Calculated properties

We ran PET-OMat-S (machine-learned potential) on AgHg2GaTe4 in I-42m (-1.5% biaxial strain in the (001) plane) and found that its energy relative to the unstrained cell is 1.862 meV/atom and its mean in-plane stress, positive in tension is -0.596 GPa.